Simulation summary

Formula	Case	Method	W–S nearest-neighbour bond length for charge +3 [Å]	W off-site displacement, q = +3 [Å]	W–S nearest-neighbour bond length for charge +2 [Å]	W off-site displacement, q = +2 [Å]	W–S nearest-neighbour bond length for charge +1 [Å]	W off-site displacement, q = +1 [Å]
sphalerite (zinc(II) sulfide)	W on the Zn site	DD-RSH-CAM	2.24	0.04	2.30	0.04	2.36	0.12